First-principles data

## dimerized Si(100)-(2×1) slab with one Si–OH and one Si–H bond per dimer (all Si–OH on the same side of the row), band of the C-H stretch of CH2 bonded to C and N (the higher in wavenumber of 2 such; one mode per cell) at the reacting site after the step O-H* + Hf(NEtMe)4 → O-Hf(NEtMe)3* + HNEtMe, 1.2 nm² cell
rev-vdW-DF2 results
remark: not checked against measurements; the product may have lower forms
infrared band strength per cell for out-of-plane polarisation: 0.3 km/mol

## Al at Ti's lattice site in an m-HfO2(010) stack between TiN(001) electrodes, excess O 7.5 nm⁻², in the electrode's outer plane at interface 1, at a site bonded to 5 N + 1 O, 9.4×10¹³ per cm²
r2SCAN meta-GGA results
remark: one site in one model
minimum bond length at the Al atom (Al–O bond): 1.83 Å
atoms-in-molecules (AIM) net charge on the aluminum atom: 2.54 e